DFT results

monoclinic GeHf3O8 (C2, monoclinic) was studied in TPSS (remark: doubtful: it includes the strain energy of another functional's geometry), where its ΔHf equals -2.87 eV/atom.

orthorhombic strontium platinum oxide (SrPt3O6) (Cmmm, orthorhombic) was studied in LAK (remark: doubtful: it includes the strain energy of another functional's geometry), where its ΔHf equals -1.30 eV/atom.

Within LDA, PbSi5C3Ge3 (Pm) (remark: doubtful: it includes the strain energy of another functional's geometry) is found to have a ΔHf of 0.23 eV/atom.

tetragonal intermetallic RuCoNi (I4mm, tetragonal) was studied in PBEsol, where its ΔHf equals 0.14 eV/atom.